Computed values

rutile SnO2 (P42/mnm), V migration by the interstitial mechanism, path: the lowest for long-range travel along one line, charge +4 / r2SCAN meta-GGA (remark: the supercell may bias an open shell's anisotropy; not checked against measurements) / rate of change of the diffusion barrier with equibiaxial tensile strain in the (001) plane -63 meV/% / slope of the hopping barrier versus tensile strain for uniaxial loading along [100] -13 meV/%